Computed values

Rb3Sc2F9 (space group R-3c) by r2SCAN+SOC => valence-band spin-splitting energy 0.00 meV, VB spin-splitting coefficient α 0.00 eV Å, spin splitting Δ_CB 0.00 meV, conduction band spin splitting parameter α_c 0.00 eV Å